rev-vdW-DF2 run on reaction Rh(hfac)(CO)2* + O* → Rh(hfac)(CO)* + CO2* on Rh(211), hfac: hexafluoroacetylacetonate (remark: the saddle is only one stage's, and another may be higher; DFT didn't follow the whole path) finished: stretched Rh-C bond length in the TS geometry (bond breaking) = 1.98 Å, length of the forming C-O bond in the transition state = 1.77 Å, rigid-slab imaginary frequency at the first-order saddle point, given as a positive number = 439 1/cm, net atomic Bader charges summed over the adsorbate in the transition state = -1.62 e, zero-point vibrational energy correction to the forward reaction barrier = -0.04 eV